[transition-state theory on HSE06-D3(BJ)//r2SCAN+rVV10] α-cristobalite SiO2(101) with 4.9 Cl per nm², MoOCl4 adsorbed, 1.63 nm² cell (remark: not checked against measurements): log10[k_des,mol (s⁻¹)] at 150 °C = 11.0, log10[k_des,mol (s⁻¹)] at 250 °C = 12.1, log10[k_des,mol (s⁻¹)] at 350 °C = 12.8
[transition-state theory on rev-vdW-DF2//r2SCAN+rVV10] TiN (100), bare, reaction Ru(PhEt)(Et-chd) → Ru(PhEt)* + Et-chd* (Ru(PhEt)(Et-chd) = (1-ethyl-1,4-cyclohexadiene)(ethylbenzene)ruthenium) at a full inhibitor layer of trimethoxy(propyl)silane (bound by Si(nPr)(OMe)3 → SiC5H13O2* + CH3O*; 1.7 per nm²), less one molecule per cell,, 1.78 nm² surface unit cell, gas-phase pressure of 10 Pa (remark: not checked against measurements; from a constrained structure, not a true saddle; the top may be a constrained point on the way into the layer; with estimated vibrations): log10 of the first-order rate constant for reaction of the adsorbed species, in s⁻¹, at 250 °C = 2.7, base-10 logarithm of the reverse rate coefficient in s⁻¹ at 250 °C = -6.3, log10 of the probability of reaction per gas-surface collision at 250 °C = -8.4
[r2SCAN+rVV10] amorphous HfO2 with 6.7 OH/nm², reaction GaCl3 → GaCl2* + Cl*, supercell area of 1.19 nm² (remark: one patch of a glass that a learned potential made): dTS(Ga–O) of the bond formed in the reaction = 1.91 Å, dTS(Cl–Hf) of the bond formed in the reaction = 2.73 Å, Ga–Cl separation at the saddle point for the bond that breaks = 2.29 Å, lower bound on the imaginary frequency along the reaction coordinate at the transition state = 57 cm⁻¹
[rev-vdW-DF2//r2SCAN+rVV10] bare W(110) slab, reaction Ru(tmm)(CO)3 → C7H5O3Ru* + H* (by C-H scission; Ru(tmm)(CO)3 = tricarbonyl(trimethylenemethane)ruthenium) at a full inhibitor layer of pyridine (bound by pyridine → C5H4N* + ½ H2; 4.7 per nm²), less one molecule per cell,, supercell area of 1.48 nm² (remark: not checked against measurements; the inhibitors move aside, over an unknown barrier; the top may be a constrained point on the way into the layer): ETS relative to the separated reactants = 0.16 eV, activation energy from the adsorbed state = 0.84 eV, shift of the transition-state energy by the inhibitor, inhibited less uninhibited surface, each at its best site = 5.16 eV